DFT results

compound & space group & case & method & result \\
\hline
orthorhombic Al8CaY & Cmmm, orthorhombic & - & GGA-PBE & a-axis length 5.999 Å; length of lattice vector b 11.44 Å; c-axis length 5.971 Å; calculated density 2.794 g/cm^3; average nearest-neighbor distance 2.717 Å; shortest Y–neighbor distance in the first coordination shell 3.239 Å \\
BaSr2Ti3O9 & P-3m1 & +2% biaxial strain in the (11-20) plane & GGA-PBEsol & a-axis length 5.610 Å; c-axis length 6.918 Å; calculated density 5.372 g/cm^3; average nearest-neighbor distance 2.127 Å; shortest Sr–neighbor distance in the first coordination shell 2.738 Å; longest Sr bond length in the first coordination shell 2.843 Å \\
monoclinic ordered WSe1.75Te0.25 & Pm, monoclinic & - & r²SCAN+D3(BJ) & a-axis length 5.758 Å; length of lattice vector b 3.328 Å; c-axis length 13.27 Å; calculated density 9.247 g/cm^3; average nearest-neighbor distance 2.546 Å; angle β between the conventional lattice vectors a and c 90.04 ° \\
monoclinic ordered PbS0.9Se0.1 & C2/m, monoclinic & +1.5% uniaxial strain along [001] & r²SCAN & a-axis length 30.27 Å; length of lattice vector b 4.203 Å; c-axis length 8.602 Å; calculated density 7.479 g/cm^3; average nearest-neighbor distance 2.975 Å; shortest S–neighbor distance in the first coordination shell 2.963 Å \\
hexagonal FeGd6Hf3W4 & P63/mmc, hexagonal & - & PBE+U & a-axis length 9.009 Å; c-axis length 9.031 Å \\
trigonal Mo2S8VW & P3m1, trigonal & +3% biaxial strain in the (0001) plane & PBE+D3(BJ) & a-axis length 3.242 Å; c-axis length 23.68 Å; calculated density 5.263 g/cm^3; average nearest-neighbor distance 2.409 Å; shortest W–neighbor distance in the first coordination shell 2.425 Å; longest W bond length in the first coordination shell 2.426 Å \\
WNb & Pm-3m & at 8 GPa & GGA-PBE & a-axis length 3.204 Å; calculated density 13.97 g/cm^3; average nearest-neighbor distance 2.775 Å; shortest Nb–neighbor distance in the first coordination shell 2.775 Å; longest Nb bond length in the first coordination shell 2.775 Å; volumetric strain -3.180 % \\
orthorhombic Eu5Sb2Si2 & Cmce, orthorhombic & - & PBE+U & a-axis length 16.49 Å; length of lattice vector b 8.432 Å; c-axis length 8.382 Å \\